Computed values

We ran r2SCAN on MgSr₃SiN₄ (#52) and found that its hole mass (along c) is 1.7 m_e, its hole mass (along a) is 2.6 m_e and its hole mass (along b) is 4.3 m_e. We ran r2SCAN on Cu₂VNbSi₄ (#99) and found that its interband ε2 (3 eV) is 21 and its interband ε2 (5 eV) is 15.